{"compound": "NaCl-type SnTe", "method": "r2SCAN, corrected for spin-orbit coupling", "calculated energy band gap [eV]": 0.1, "lab value": "band gap 0.3 eV (rock-salt, 0 K, direct)"}
{"compound": "Bi2Ba3TeO9", "space_group": "P-3c1", "system": "r2SCAN-optimized structure", "method": "G0W0@HSE06", "calculated direct gap E_g^dir [eV]": 4.03}
{"compound": "NH4Cl", "space_group": "P-43m", "method": "B3LYP", "stiffness matrix element C33 [GPa]": 42.6, "stiffness matrix element C44 [GPa]": 7.9, "stiffness matrix element C66 [GPa]": 7.9}
{"compound": "intermetallic Co2MnSn", "space_group": "Fm-3m", "method": "r2SCAN", "binding energy per atom relative to free atoms [eV/atom]": 4.09}
{"compound": "B1 NaH", "method": "PBEsol", "unit-cell parameter a [Å]": 4.790, "lab value": "a = 4.879 Å (fcc)"}
{"compound": "SrCu2O2 (strontium copper oxide)", "space_group": "I4_1/amd", "method": "r2SCAN", "formation energy per atom [eV/atom]": -1.5}
{"compound": "chalcopyrite CdSiP2", "method": "BEEF-vdW", "calculated energy band gap [eV]": 1.6, "lab value": "band gap 2.25 eV"}
{"compound": "AlSb (aluminum antimonide)", "method": "RPBE", "formation energy per atom [eV/atom]": -0.2, "lab value": "formation enthalpy -50.2 kJ/mol"}